Simulation summary

When SiH2I2 adsorbed on a full inhibitor layer of (dimethylamino)trimethylsilane (bound by SiMe3(NMe2) + H* → SiC3H9* + C2H7N; 0.7 per nm²) on methylated a-SiO2 representing SiOCH, with surface densities of 2.8 nm⁻² for Si-CH3 and 1.4 nm⁻² for OH (1.45 nm² cell) is calculated with r2SCAN+rVV10 (remark: not checked against measurements; one patch of a glass that a learned potential made; the slab may have a lower form), the adsorption energy for molecular (undissociated) adsorption, negative if favourable is -0.50 eV.